DFT results

the gas-phase dissociation Ta(O)Me2⁺ → TaMe2 + O⁺ was studied in ωB97M-V//ωB97X-D3(BJ) (remark: not checked against measurements), where its dissociation energy at 0 K equals 14.58 eV.